Simulation summary

[HSE06+D3(BJ)] Sb4S4I3Cl in No. 8, in the unit cell of Sb4Se4I3Cl: calculated E_gap = 1.65 eV